Computed values

2H-copper indium oxide [P63/mmc, #194] by HSE03 => computed band gap Eg 1.41 eV
Sc2AlN3 [P-3m1], -1% uniaxial strain along [11-20] by HSE06 hybrid DFT => computed band gap Eg 1.32 eV
AlB5N3P3 [Amm2], at 6 GPa by GFN1-xTB (tight binding) => computed band gap Eg 0.00 eV
CdHgAsI [R3m, #160], +2.25% (11-20) biaxial strain by GGA-PBEsol => computed band gap Eg 0.00 eV
B4P3N [P-43m, #215] by HSE06 hybrid DFT => computed band gap Eg 1.39 eV
TlGaSe2 (thallium gallium selenide) [I222, #23], ε_[010] = +1%, uniaxial by HSE06@PBE => computed band gap Eg 0.89 eV [lab value: unstrained TlGaSe2 (C2/c): band gap = 1.93 eV]
ScNbSi2 [Amm2, #38] by GGA-PBEsol => computed band gap Eg 0.00 eV
Li4SiGeO6 [Cm, #8], ε_[001] = -1.2%, uniaxial by HSE06@PBE => computed band gap Eg 6.10 eV
Ti2NbMo3 [Cmmm, #65], +1.2% (001) biaxial strain by GGA-PBEsol => computed band gap Eg 0.00 eV
LaCuNCl [R3m, #160] by PBEsol0 => computed band gap Eg 3.95 eV
In2GaPSb2 [I-4m2, #119], ε_[001] = -2%, uniaxial by GGA-PBEsol => computed band gap Eg 0.00 eV
L12 Pt3Pb [Pm-3m, #221] by rVV10 => computed band gap Eg 0.00 eV